Simulation summary

## hydroxylated (101) face of α-cristobalite SiO2 with 4.9 OH nm⁻² present as single silanols, band of the O-H stretch of OH bonded to Zr (the highest in wavenumber of 3 such; one mode per cell) at the reacting site before the step Zr-O-H* + Hf(NMe2)4 → Zr-O-Hf(NMe2)3* + HNMe2 (earlier: ZrCl4 binds at O-H and loses Cl as HCl, then H2O replaces the grafted group's Cl with OH, releasing HCl (three times)), lateral cell size 1.6 nm²
r2SCAN+rVV10 results
remark: such values missed their lab check in r2SCAN+rVV10
harmonic wavenumber: 3917 cm-1
anharmonic wavenumber (Morse estimate): 3731 cm-1
harmonic wavenumber with D in place of H: 2856 cm-1